## SrPtPdZn (space group R3m)
BEEF-vdW results
density of states within about 0.2 eV of the Fermi energy: 0.339 states/eV per atom
mean Fermi velocity ⟨v_F⟩: 6.515 10⁵ m/s

## Ti3SiGe4 (space group Amm2), on the lattice of Sn3SiGe4
GGA-PBEsol results
density of states within about 0.2 eV of the Fermi energy: 0.869 states/eV per atom

## L12 Pt3Sn (space group Pm-3m)
HSE results
density of states within about 0.2 eV of the Fermi energy: 0.219 states/eV per atom
mean Fermi velocity ⟨v_F⟩: 3.881 10⁵ m/s

## Ta-Nb-W-Ti compound TaNb₂W₂Ti (space group Cmmm, orthorhombic)
HSE results
density of states within about 0.2 eV of the Fermi energy: 0.831 states/eV per atom

## Ru-Al-Sn compound Ru₄Al₃Sn (space group Pmmm, orthorhombic)
HSE results
density of states within about 0.2 eV of the Fermi energy: 0.507 states/eV per atom
G_VRH: 121.1 GPa
modulus of elasticity (Hill average): 307.2 GPa
Voigt-Reuss-Hill Poisson ratio ν_VRH: 0.269
speed of sound (longitudinal, polycrystalline): 6.523 km/s
S-wave velocity of the polycrystalline material: 3.668 km/s

## TiNiAg (space group I4mm)
GGA-PBEsol results
density of states within about 0.2 eV of the Fermi energy: 0.440 states/eV per atom
mean Fermi velocity ⟨v_F⟩: 3.690 10⁵ m/s
G_VRH: 57.97 GPa
modulus of elasticity (Hill average): 154.8 GPa
c11: 201.3 GPa
c12: 164.8 GPa

## Rh2CdHg3 (space group Cmmm)
HSE results
density of states within about 0.2 eV of the Fermi energy: 0.276 states/eV per atom
G_VRH: 40.85 GPa
modulus of elasticity (Hill average): 109.9 GPa
Voigt-Reuss-Hill Poisson ratio ν_VRH: 0.345
speed of sound (longitudinal, polycrystalline): 3.485 km/s
S-wave velocity of the polycrystalline material: 1.696 km/s

## Ca-Zn-Au-Al compound CaZnAuAl (space group Cmc2₁, orthorhombic)
rev-vdW-DF2 results
density of states within about 0.2 eV of the Fermi energy: 0.409 states/eV per atom

## CdCo₂P₂ (cadmium cobalt phosphide) (space group I4/mmm, tetragonal)
GGA-PBEsol results
density of states within about 0.2 eV of the Fermi energy: 0.607 states/eV per atom

## 1T-vanadium diselenide, -0.8% biaxial strain in the (0001) plane
r2SCAN+D3(BJ) results
density of states within about 0.2 eV of the Fermi energy: 0.515 states/eV per atom
mean Fermi velocity ⟨v_F⟩: 1.827 10⁵ m/s
spin polarization near the Fermi level: 81.34 %
largest local spin magnetic moment μ_spin: 1.287 μ_B
energy difference ΔE with respect to the unstrained lattice: 1.156 meV/atom
direction-averaged in-plane stress σ_ip (positive for tension): -1.155 GPa

## BaAu₃Ge (barium gold germanide) (space group I4mm, tetragonal)
optB86b-vdW results
density of states within about 0.2 eV of the Fermi energy: 0.433 states/eV per atom

## NiCuIn (space group F-43m)
TM results
density of states within about 0.2 eV of the Fermi energy: 0.524 states/eV per atom
mean Fermi velocity ⟨v_F⟩: 7.293 10⁵ m/s

## SrAu₂CuGe (strontium gold copper germanide) (space group Imm2, orthorhombic), on the lattice of SrAu2AgGe
r²SCAN results
density of states within about 0.2 eV of the Fermi energy: 0.406 states/eV per atom
unscreened plasma energy averaged over polarisation directions: 4.736 eV
directionally averaged resistivity–mean free path product: 16.26 10⁻¹⁶ Ω m²

## As₂In₄NP (space group R3m, rhombohedral), -1% uniaxial strain along [1-100]
r²SCAN results
density of states within about 0.2 eV of the Fermi energy: 0.079 states/eV per atom
energy difference ΔE with respect to the unstrained lattice: 0.537 meV/atom
uniaxial stress σ (positive in tension): -0.719 GPa

## HfNbSnC (hafnium niobium tin carbide) (space group P-3m1, trigonal)
rVV10 results
density of states within about 0.2 eV of the Fermi energy: 0.387 states/eV per atom

## TaTi2CN2 (space group Cm)
r²SCAN results
density of states within about 0.2 eV of the Fermi energy: 0.505 states/eV per atom
spin polarization near the Fermi level: 42.44 %
largest local spin magnetic moment μ_spin: 0.492 μ_B
unscreened plasma energy averaged over polarisation directions: 3.513 eV
directionally averaged resistivity–mean free path product: 13.08 10⁻¹⁶ Ω m²